Simulation summary

[r2SCAN+rVV10] CH2-bridged OSG (SiCOH) with CH2 at 25% of the bridging sites (modeled as Si32C16O48H32), reaction Si-O + HCl → Si-Cl + H-O of one molecule with one Si-O bond, a single typical 1.62 Å bond between the attacked Si (bound to 3 O, 1 C) and the leaving O (bound to 2 Si, bond angle 142°) (remark: the glass is a bond-switching model; the highest of 2 saddles; rough, as the saddle's unstable mode wasn't resolved; the attacked bond doesn't fully break; a higher saddle may lie on the way): transition-state ΔZPE with respect to the free molecule and the bare glass = 0.13 eV
[harmonic transition-state theory on optB88-vdW//rev-vdW-DF2] splitting of surface-bound SiH2SiH2 into 2 surface-bound SiH2 fragments on silicon-terminated NbSi2(10-12) (remark: the same calculation in rev-vdW-DF2 missed its lab check on barriers): log10 of the reverse reaction rate per site in s⁻¹ at unit coverages and 300 °C = 9.7
[PBE0-D3(BJ)//ωB97X-D3(BJ)] the gas-phase dissociative ionization e⁻ + SF2Br → SF2⁺ + Br + 2 e⁻ (remark: not checked against measurements): 0 K thermochemical limit for the reaction = 10.70 eV
[transition-state theory on ωB97M(2)//ωB97M-V with Lindemann falloff] gas-phase reaction Si3H8 → Si2H6 + SiH2 (remark: the same calculation in ωB97M-V missed its lab check on main-group rates; the saddle lies below the separated products): log10 of an upper bound on the rate constant in s⁻¹ at 300 °C, in 100 Pa of N2 = -3.5
[B2GP-PLYP-D3(BJ)//ωB97X-D3(BJ)] gaseous SbF2⁻, singlet, anion of: antimony difluoride: ΔE_elec(triplet − singlet) = 0.23 eV
[transition-state theory on optB88-vdW//r2SCAN+rVV10] amorphous HfO2 with 6.7 OH per nm², reaction O-H* + Hf(MeCp)2Me2 → O-Hf(MeCp)2Me* + CH4 (Hf(MeCp)2Me2 = dimethylbis(methylcyclopentadienyl)hafnium) at a full inhibitor layer of (dimethylamino)trimethylsilane (bound by SiMe3(NMe2) + H* → SiC3H9* + C2H7N; 2.5 per nm²), less one molecule per cell,, 1.19 nm² cell, gas at 10 Pa (remark: not checked against measurements; one patch of a glass that a learned potential made; with estimated vibrations): activation energy for reaction out of the adsorbed state from the Arrhenius equation at 250 °C = 1.40 eV, common logarithm of the forward reaction rate coefficient (per second, from the adsorbed state) at 250 °C = -1.9, log10 of the fraction of impinging molecules that react at 250 °C = -8.6
[optB86b-vdW on r2SCAN geometries] Ti2N in #136, substitutional Ge on the N site (remark: not checked against measurements): heat of solution of germanium (references: bulk Ge, N2) = 6.11 eV
[transition-state theory on optB88-vdW//r2SCAN+rVV10] amorphous Si3N4 with 4.3 NH2 and 4.3 NH per 100 Å² of surface, reaction N-H* + SiMe3(NEt2) → N-SiMe3* + HNEt2 (SiMe3(NEt2) = (diethylamino)trimethylsilane), surface cell area 1.16 nm², p = 10 Pa (remark: r2SCAN+rVV10 missed its lab check on sticking probabilities; its edge-sharing tetrahedra may be unusually reactive; one patch of a glass that a learned potential made; the slab has a lower form): activation energy for reaction out of the adsorbed state from the Arrhenius equation at 250 °C = 1.49 eV, common logarithm of the forward reaction rate coefficient (per second, from the adsorbed state) at 250 °C = -3.7, decadic logarithm of the reverse reaction rate constant, k in s⁻¹, at 250 °C = -5.1, log10 of the fraction of impinging molecules that react at 250 °C = -13.3
[RPBE//r2SCAN+rVV10] α-cristobalite SiO2(101) with 4.9 single silanols per nm², reaction O-HfCl3* + N2H4 → O-HfCl2(NHNH2)* + HCl (co-reactant's ligand exchange; following O-H* + HfCl4 → O-HfCl3* + HCl; the grafted Hf is bonded to one O and one OH of the surface), 1.63 nm² cell (remark: r2SCAN+rVV10 missed its lab check on barriers; the saddle may be that of another motion): activation energy from the adsorbed state = 1.13 eV, ETS − E(separated reactants) = 0.43 eV, reverse activation barrier measured from the adsorbed final state = 0.02 eV, energetic span δE, max(Ej − Ei) with state j after state i, desorption included = 1.13 eV
[DFT (r2SCAN)] a-InGaZnO4 (cooling rate 3 K/ps), Zn atom (bonded to 4 O; 2.71 Å from the defect) at an O vacancy (charge +2; the missing O was bonded to 1 Ga and 2 Zn; nearest metals Ga at 2.0 Å, Zn at 2.1 Å, Zn at 2.7 Å, Ga at 3.1 Å and Ga at 3.1 Å) (remark: such values missed their lab check; a learned potential made the glass; the structure isn't a minimum in HSE06; includes a lasting rearrangement of the glass): electric quadrupole interaction constant C_Q(⁶⁷Zn) = 32.9 MHz, η (EFG) = 0.76
[r2SCAN with half a core hole] amorphous 1:1:2 indium-gallium-zinc oxide, O atom (neighbours Ga at 1.83 Å (which has 4 O), Zn at 1.87 Å (4 O), Zn at 1.93 Å (4 O)), defect-free, melt-quenched sample 4, broadened by 1 eV, energy scale aligned to the experimental peak of ZnO (remark: such values missed their lab check; a learned potential made the glass): O K-edge onset energy (σ = 0.25 Mb) = 532.40 eV, O K-edge XAS intensity-weighted average energy (IWAE, 528–548 eV) = 538.92 eV, energy of the sole O K-edge XANES peak = 536.9 eV
[harmonic transition-state theory on r2SCAN+rVV10//rev-vdW-DF2] reaction Mo(CH2CHCH2)Cp(CO)2* → MoCp(CO)2* + CH2CHCH2* on Mo(110) precovered with 1.7 (Cp) per nm², 1.75 nm² surface supercell (remark: the same calculation in rev-vdW-DF2 missed its lab check on clean surfaces' barriers; no saddle, as the path falls straight to the products; may be too fast, as any rise to the separated fragments isn't counted): log10 of the probability of reaction per impinging gas molecule at 300 °C, provided the layer does not block it = 0.0
[RPBE] Cl-for-Al substitution at the Σ5 (210)[001] symmetric tilt grain boundary in RuAl of CsCl type, one solute atom per 1.19 nm² (remark: not checked against measurements): energy change on moving the solute from a substitutional site in bulk RuAl to the most stable segregation site = -1.20 eV
[r2SCAN+rVV10] clean Ru(0001) surface, reaction [C2H3O2]* + Hf(NMe2)4 → NMe2* + [C2H3O2]Hf(NMe2)3* (Hf(NMe2)4 = tetrakis(dimethylamido)hafnium) at a full inhibitor layer of acetic acid (bound by AcOH → C2H3O2* + ½ H2; 7.6 per nm²), less one molecule per cell,, 1.57 nm² surface unit cell: Bader charge of the reacting Ru atom at the transition state = 0.10 e, Bader charge of the reacting O atom at the transition state = -1.29 e, Bader charge of the reacting Hf atom at the transition state = 2.47 e, Bader charge of the reacting N atom at the transition state = -1.11 e
[RPBE on rescaled PBEsol geometries] (112)-oriented CoSi2 surface, unreconstructed fluorite lattice, miscut from (111), terraces capped by a whole Si-Co-Si triple layer, energetically preferred edge in PBEsol with chemical potentials halfway between their limits, 5-coordinate Si as the most undercoordinated atom, 1 additional Si atom per repeat compared with the bulk and terraces (remark: not checked against measurements): surface energy γ (chemical potentials midway between the pure elements' limits) = 1.64 J/m²
[ωB97X-D3(BJ)] transition state of the gas-phase ligand exchange In(CH3)3 + SiH3N(CH3)2 → In(N(CH3)2)(CH3)2 + SiH3CH3, S = 0 pathway: In-C distance (breaking bond) = 2.44 Å, MBO of the breaking In–C bond = 0.41, Si-N distance (breaking bond) = 1.91 Å, MBO of the breaking Si–N bond = 0.69, distance between the In and N atoms of the bond being made = 2.18 Å, Mayer bond order between the bond-forming In and N atoms = 0.42
[PBEsol on r2SCAN geometries] Ti5Si3 in #193, substitutional W on the Ti site, lowest-energy inequivalent site (remark: not checked against measurements): heat of solution of tungsten (references: bulk W and bulk Ti) = 0.49 eV
[rev-vdW-DF2 on r2SCAN+rVV10 geometries] porous OSG (SiCOH) with CH3/Si = 2/3 (Si27C18O45H54 cell), reaction Si-O + HF → Si-F + H-O of one molecule with one Si-O bond, a single typical 1.63 Å bond between the attacked Si (bound to 3 O, 1 C) and the leaving O (bound to 2 Si, bond angle 133°) (remark: not checked against measurements; the glass is a bond-switching model): energy of the pre-reaction complex relative to the gas-phase molecule and the bare glass = -0.41 eV
[PBE0-D3(BJ)//ωB97X-D3(BJ)] the gas-phase reaction Ru(cyclo[CHCHCHCHN])(EtCp) + Si(OH)(NH2)3 → Ru(OSi(NH2)3)(EtCp) + cyclo[CHCHCHCHNH], second reactant: a molecular model of a silanol on nitride; surface modeled: silicon nitride (remark: not checked against measurements; the saddle lies below the separated products; another of the model's groups binds in the highest saddle, which may lie too low; part of the path wasn't followed, so the barrier may be higher): ΔH‡(298 K) relative to separated reactants on the singlet surface = 66.5 kJ/mol
[HSE06 on r2SCAN+rVV10 geometries] wurtzite Al0.75Sc0.25N co-doped with Hf on 8.33% of cation sites and C on 8.33% of anion sites, zero external stress, single Al32Sc12Hf4C4N44 SQS cell, lowest-lying free (unconstrained) switching path found, 48-f.u. cell: theoretical bandgap energy (at the transition state) = 3.09 eV
[rev-vdW-DF2//r2SCAN+rVV10] clean Si(001)-(2×1) under +3.0% biaxial strain, reaction SiH4(g) → SiH3* + H* (dissociative adsorption) at the two atoms of one dimer (bare Si and bare Si), surface cell area 2.51 nm² (remark: not checked against measurements): precursor-state adsorption energy before reaction (negative = bound) = -0.35 eV, reaction energy with the separated reactants as the zero of energy, to the product = -2.10 eV
[hybrid DFT (HSE06)] oxygen vacancy (V_O) in amorphous indium gallium oxide with In:Ga = 1:2 (remark: a learned potential made the glass; not checked against measurements): standard deviation over sites of the lowest single-hop vacancy migration barrier, charge +2 = 0.47 eV
[r2SCAN+rVV10] a free-standing (111) film of 5 cation layers cut from polar orthorhombic (Pca21) ZrO2, polar axis c, with 4 × (O replaced by NH) on each face per 46 Å² cell (remark: not checked against measurements): average metal–nitrogen bond distance for N bonded to 4 cations at the positively poled surface = 2.11 Å, average Bader charge of 4-fold coordinated N on the positive polar surface = -1.65 e, avg. NH–cation bond length (CN 3, positive polar face) = 2.30 Å, avg. Bader partial charge of NH (bound to 3 cations, positive polar surface) = -1.25 e, avg. NH2–cation bond length (CN 2, positive polar face) = 2.39 Å, avg. Bader partial charge of NH2 (bound to 2 cations, positive polar surface) = -0.69 e
[PBE0-D3(BJ)/SMD//B3LYP-D4] aqueous-phase scission of the Si-C linkage by HF in the Si(CH3)2(OH)-CH3 cluster representing a low-κ SiCOH dielectric, 3 additional explicit H₂O, etchant at 1 mol L⁻¹, alternative pathway (direct, no adduct) rather than the lowest found (remark: this method missed its lab check): overall free-energy barrier ΔG‡ (25 °C, largest climb from the reactants or any earlier minimum) = 179.3 kJ/mol